Formula & Symmetry & Case & Method & Remark & Result \\
\hline
Pb3MgPtTe5 & R3m & - & r²SCAN & - & formation energy per atom -0.44 eV/atom \\
LaScCu2 & Fm-3m & - & vdW-DF3-opt1 & - & near-Fermi-level density of states (DOS, window half-width ≈ 0.2 eV) 0.916 states/eV per atom \\
rhombohedral AuCo$_{2}$La & R3m, No. 160 & - & SevenNet-0 (machine-learned potential) & - & mean atomic volume 19.5 A^3/atom \\
L12 Ni3Ge & Pm-3m & -4.5% biaxial strain in the (111) plane, other dimensions held & PBEsol & doubtful: the average over energy may be far from the value at the Fermi level itself, and can even change the other way & near-Fermi-level density of states (DOS, window half-width ≈ 0.2 eV) 0.513 states/eV per atom \\
rhombohedral AuH$_{2}$Li & R$\bar{3}$m, No. 166 & -1% uniaxial strain along [11-20] & HSE06 & - & length of lattice vector c 14.38 Å; calculated density 7.947 g/cm^3; mean nearest-neighbour distance 1.735 Å; shortest H–neighbor distance in the first coordination shell 1.647 Å; longest H bond length in the first coordination shell 1.647 Å; strain averaged over the two transverse directions 0.227 % \\
orthorhombic O$_{4}$Pb$_{3}$Zn & Pmm2, No. 25 & - & LDA & - & lowest optical-branch frequency at the BZ center (negative for an imaginary mode) 48.73 cm⁻¹ \\
Hg4SSeTe2 & I-42m & uniaxial strain ε = +1.2% along [110] & PET-OMat-S+D3(BJ) (machine-learned potential) & without LO-TO splitting & maximum zone-center phonon frequency (no LO-TO splitting) 225 cm⁻¹ \\
monoclinic MoNi$_{2}$W & Pm, No. 6 & - & HSEsol & - & near-Fermi-level density of states (DOS, window half-width ≈ 0.2 eV) 0.664 states/eV per atom \\